Calculated properties

niobium phosphide in I4_1md, #109, freestanding [110]-oriented nanowire, 1.58 nm in diameter,, 58 atoms/cell, cell formula Nb29P29 by PBEsol on rescaled r²SCAN geometries (remark: this method missed its lab check on elements' work functions; partly reconstructed from the ideal cut) => WF 4.21 eV
initially bare Si-Co-Si-trilayer-terminated CoSi2(111) after adsorption of 3.6 Br per nm², 1.10 nm^2 surface supercell by r²SCAN+rVV10 => work function (WF) 4.84 eV, Φ(modified) − Φ(unmodified) -0.49 eV
niobium disilicide in P6_222, #180, freestanding [0001]-oriented nanowire, 0.48 nm in diameter,, 8 atoms/cell, cell formula Nb3Si5 by r2SCAN (remark: this method missed its lab check on elements' work functions; partly reconstructed from the ideal cut) => WF 4.27 eV
OsSi in Pm-3m, free-standing 0.42 nm thick (110) film, 2 atomic layers by r2SCAN (remark: this method missed its lab check on elements' work functions) => WF 5.12 eV
an adlayer of cod on Al/Cu-terminated η2-CuAl(001) (axes b < c < a), 1.48 nm² cell, cod: 1,5-cyclooctadiene by rev-vdW-DF2 (remark: at best metastable in rev-vdW-DF2; a forced packing, past saturation) => work function at a coverage of 4.7 per nm² 4.04 eV, mean net charge per adsorbate from Bader analysis, coverage 4.7 per nm² -0.90 e
clean ZrN(100) surface after uptake of 19.1 H atoms/nm², 0.84 nm^2 surface supercell by r²SCAN+rVV10 (remark: a rebuilt layer, which a real surface needn't reach) => work function (WF) 3.38 eV, Φ(modified) − Φ(unmodified) 1.10 eV
triniobium aluminide in Pm-3n, #223, freestanding [100]-oriented nanowire, 0.59 nm in diameter,, 8 atoms/cell, cell formula Al2Nb6 by PBEsol on rescaled r²SCAN geometries (remark: this method missed its lab check on elements' work functions) => WF 3.78 eV
Ir(100) carrying a 1,3-cyclohexadiene adlayer, 1.19 nm² cell, chd: 1,3-cyclohexadiene by rev-vdW-DF2 => work function at a coverage of 3.4 per nm² 4.06 eV, mean net charge per adsorbate from Bader analysis, coverage 3.4 per nm² -0.24 e